DFT results

When MnPd₂Au in #123 is calculated with r²SCAN, the intensity reflection coefficient at 450 nm is 63 %, the intensity reflection coefficient at 550 nm is 62 %, the intensity reflection coefficient at 633 nm is 58 % and the intensity reflection coefficient at 650 nm is 56 %.